Computed values

orthorhombic CaSrGeO4 [Cmcm]; hybrid DFT (HSE06); mixing enthalpy with respect to I4/mmm Ca2GeO4 and I4/mmm Sr2GeO4: 13.98 meV atom⁻¹
orthorhombic Ca3SrGe2O8 [Amm2]; hybrid DFT (HSE06); mixing enthalpy with respect to I4/mmm Ca2GeO4 and I4/mmm Sr2GeO4: 9.648 meV atom⁻¹